Calculated properties

We ran r2SCAN on Nb5As3 (space group #62) and found that its interband ε2 (0.5 eV) is 107, its interband ε2 (0.75 eV) is 63, its interband ε2 (1 eV) is 42, its interband ε2 (1.25 eV) is 34, its interband ε2 (1.5 eV) is 29 and its interband ε2 (2 eV) is 22.

When YIn (space group Cmcm) is calculated with r2SCAN, the interband ε2 (3 eV) is 9.7 and the interband ε2 (5 eV) is 11.

When Ca2CuAu (space group #11) is calculated with r2SCAN, the interband ε2 (3 eV) is 5.5 and the interband ε2 (5 eV) is 3.3.

We ran r2SCAN+rVV10 on La6GeAs2Se3 (space group #12) and found that its interband ε2 (0.5 eV) is 1.4, its interband ε2 (0.75 eV) is 0.83, its interband ε2 (1 eV) is 1.3, its interband ε2 (1.25 eV) is 3.3, its interband ε2 (1.5 eV) is 4.7 and its interband ε2 (2 eV) is 4.3.

When MgCoSi (space group P4/nmm) is calculated with r2SCAN, the interband ε2 (0.5 eV) is 33, the interband ε2 (0.75 eV) is 21, the interband ε2 (1 eV) is 21, the interband ε2 (1.25 eV) is 21, the interband ε2 (1.5 eV) is 17 and the interband ε2 (2 eV) is 14.

We ran r2SCAN on Ag3Au12Al (space group #123) and found that its interband ε2 (3 eV) is 7.9 and its interband ε2 (5 eV) is 4.4.

When Ti2Rh (space group #63) is calculated with r2SCAN, the interband ε2 (3 eV) is 18 and the interband ε2 (5 eV) is 10.

We ran r2SCAN on Ba2AgGe2Si (space group #69) and found that its interband ε2 (3 eV) is 12 and its interband ε2 (5 eV) is 7.2.

When LaGa3Ge (space group #63) is calculated with r2SCAN, the interband ε2 (0.5 eV) is 86, the interband ε2 (0.75 eV) is 60, the interband ε2 (1 eV) is 58, the interband ε2 (1.25 eV) is 46, the interband ε2 (1.5 eV) is 38 and the interband ε2 (2 eV) is 26.

When FeCoRuAl (space group F-43m) is calculated with r2SCAN, the interband ε2 (0.5 eV) is 19, the interband ε2 (0.75 eV) is 20, the interband ε2 (1 eV) is 17, the interband ε2 (1.25 eV) is 19, the interband ε2 (1.5 eV) is 19 and the interband ε2 (2 eV) is 36.

When LaPd2Sb (space group R-3m) is calculated with r2SCAN, the interband ε2 (3 eV) is 9.4 and the interband ε2 (5 eV) is 8.4.

We ran r2SCAN on TiCrAs (space group #189) and found that its interband ε2 (0.5 eV) is 39, its interband ε2 (0.75 eV) is 34, its interband ε2 (1 eV) is 29, its interband ε2 (1.25 eV) is 25, its interband ε2 (1.5 eV) is 24 and its interband ε2 (2 eV) is 26.

When CuPd5Se8 (space group #216) is calculated with r2SCAN, the interband ε2 (0.5 eV) is 28, the interband ε2 (0.75 eV) is 33, the interband ε2 (1 eV) is 31, the interband ε2 (1.25 eV) is 30, the interband ε2 (1.5 eV) is 30 and the interband ε2 (2 eV) is 19.

When Y2AgGe3 (space group Fmmm) is calculated with r2SCAN, the interband ε2 (3 eV) is 14 and the interband ε2 (5 eV) is 8.0.

When Y3C2Bi (space group P63/mmc) is calculated with r2SCAN, the interband ε2 (0.5 eV) is 10, the interband ε2 (0.75 eV) is 15, the interband ε2 (1 eV) is 8.3, the interband ε2 (1.25 eV) is 5.8, the interband ε2 (1.5 eV) is 5.8 and the interband ε2 (2 eV) is 9.1.

When Ba3Zn5 (space group #194) is calculated with r2SCAN, the interband ε2 (3 eV) is 12 and the interband ε2 (5 eV) is 4.2.

We ran r2SCAN on Y4Rh3Ge (space group #25) and found that its interband ε2 (3 eV) is 12 and its interband ε2 (5 eV) is 6.2.

When Sc2ZrIr9 (space group #123) is calculated with r2SCAN, the interband ε2 (0.5 eV) is 47, the interband ε2 (0.75 eV) is 52, the interband ε2 (1 eV) is 64, the interband ε2 (1.25 eV) is 53, the interband ε2 (1.5 eV) is 28 and the interband ε2 (2 eV) is 27.

When CuAu-type NiPt is calculated with r2SCAN, the interband ε2 (3 eV) is 12 and the interband ε2 (5 eV) is 5.2.

We ran r2SCAN on La3Ge4 (space group #71) and found that its interband ε2 (3 eV) is 15 and its interband ε2 (5 eV) is 8.6.

We ran r2SCAN on NdCo2Ge2 (space group I4/mmm) and found that its interband ε2 (3 eV) is 10 and its interband ε2 (5 eV) is 10.

When Sc4NiRh2 (space group #166) is calculated with r2SCAN, the interband ε2 (3 eV) is 10 and the interband ε2 (5 eV) is 8.9.

When MgIn (space group #166) is calculated with r2SCAN, the interband ε2 (3 eV) is 7.5 and the interband ε2 (5 eV) is 1.3.

When Zr6CoSe2 (space group #189) is calculated with r2SCAN, the interband ε2 (0.5 eV) is 72, the interband ε2 (0.75 eV) is 52, the interband ε2 (1 eV) is 37, the interband ε2 (1.25 eV) is 41, the interband ε2 (1.5 eV) is 33 and the interband ε2 (2 eV) is 24.